formula; symmetry; functional; result
DyPt2Si2; I4/mmm; r2SCAN+rVV10; formation energy from the elements -1.1 eV per atom
AgZnGaS3; P2_1; r2SCAN+rVV10; atomic volume 21 Å³ per atom
YRe2; P6_3/mmc; the bands' velocities (r2SCAN, with PBEsol's spin-orbit correction); ħω_p (r²SCAN) 3.65 eV
CuAlTeS; Cc; HSE; theoretical minimum vertical gap between the valence and conduction bands 2.51 eV